First-principles data

* Ag-Zr compound Ag8Zr (I4/mmm, no. 139): SevenNet-l3i5 (machine-learned potential) mean atomic volume 18.7 Å^3/atom
* gold indium antimonide Au2In3Sb2 (Fmm2, no. 42), P = 4 GPa: GGA-PBEsol longest Au–X distance (X = first-shell neighbor) 3.259 angstrom, relative volume change -5.438 %
* AgPO3 (R-3, no. 148): r2SCAN meta-GGA volumetric mass density 5.894 g/cm3, average nearest-neighbour interatomic distance 1.834 angstrom, unit cell dimension a 4.570 angstrom, c 17.46 angstrom, mean distance d_avg of the 3 nearest atoms from the P site 1.704 angstrom
* ordered Nb3As0.75P0.25 (Fm-3, no. 202): PET-MAD-S 1.6 (machine-learned potential) lowest zone-center optical phonon frequency (negative if imaginary) 120.5 1/cm
* Mo4AgGeC2 (P-6m2, no. 187): MACE-MPA-0 (machine-learned potential) lowest zone-center optical phonon frequency (negative if imaginary) 56.40 1/cm
* Hf-Mn-Fe compound Hf4MnFe3 (P4/mmm, no. 123), P = 4 GPa: revTPSS net magnetic moment μ 0.03 μB/atom
* NaAs3O4Br2 (Amm2, no. 38), lattice parameters set to NaSb3O4Br2 values: DD-RSH-CAM+SOC calculated bandgap energy 1.87 eV
* Zr4ZnC2Bi (P-6m2, no. 187): HSE06 hybrid DFT electronic DOS in a window of about ±0.2 eV centered on the Fermi energy 0.378 states/eV per atom
* niobium selenide NbSe (P6_3/mmc, no. 194): vdW-DF3-opt1 electronic DOS in a window of about ±0.2 eV centered on the Fermi energy 0.773 states/eV per atom, average electron speed at the Fermi level 4.811 10⁵ m/s
* In-Ga-Bi compound In6GaBi (P4/mmm, no. 123), biaxially strained by +1.5% in the (100) plane: GGA-PBEsol mean atomic volume 25.8 Å^3/atom
* AgC4N3 (Ima2, no. 46), P = 6 GPa: MS1 calculated min. direct gap 3.260 eV
* CsMg4SbP2 (P4/mmm, no. 123): r2SCAN meta-GGA B0 29 GPa
* Sb7AlN4P4 (P3m1, no. 156), lattice parameters set to In7AlN4P4 values: TASK electronic DOS in a window of about ±0.4 eV centered on the Fermi energy 0.295 states/eV per atom
* vanadium cobalt silicide VCoSi (R-3m, no. 166): GGA-PBEsol lowest zone-center optical phonon frequency (negative if imaginary) 187.0 1/cm
* Co-Ni compound Co3Ni (P-6m2, no. 187): GGA-PBEsol unit cell dimension a 2.461 angstrom, c 7.969 angstrom, volumetric mass density 9.357 g/cm3, average nearest-neighbour interatomic distance 2.444 angstrom, shortest Ni nearest-neighbour distance 2.452 angstrom, longest Ni–X distance (X = first-shell neighbor) 2.461 angstrom
* Ta-W-Ni compound Ta5W4Ni (P4/mmm, no. 123): PET-OMat-S (machine-learned potential) G_VRH 65.32 GPa, Hill-averaged Young's modulus 178.8 GPa, elastic stiffness constant C11 321.4 GPa, elastic stiffness constant C12 190.1 GPa, elastic stiffness constant C13 173.2 GPa, elastic stiffness constant C33 323.4 GPa
* MgNbO3 (Cmcm): r2SCAN meta-GGA mean atomic volume 15.3 Å^3/atom
* Zr-Mn-Zn compound ZrMn2Zn3 (P4/mmm, no. 123): TM (remark: not the ground state) net magnetic moment μ 1.05 μB/atom
* C12H12Cl4CuN2 (P-1, no. 2): optB88-vdW (remark: doubtful: it includes the strain energy of another functional's geometry) heat of formation -0.23 eV per atom
* Al-W compound AlW5 (C2/m, no. 12): HSE12s (remark: without LO-TO splitting) highest phonon wavenumber at q = 0 (without LO–TO splitting) 329 1/cm
* WMn2AlB4 (Pmmm): HSE06 hybrid DFT (remark: doubtful: it includes the strain energy of another functional's geometry) heat of formation -0.11 eV per atom
* cadmium tin oxide CdSn5O6, atomically thin sheet, isotropic in-plane strain of -1.6%: WC (remark: doubtful) EA 3.29 eV
* CFN (Imm2, no. 44), P = 1 GPa: rSCAN me* 0.76 m0
* Bi3Sb2Se (Immm): r²SCAN+SOC electronic DOS in a window of about ±0.2 eV centered on the Fermi energy 0.464 states/eV per atom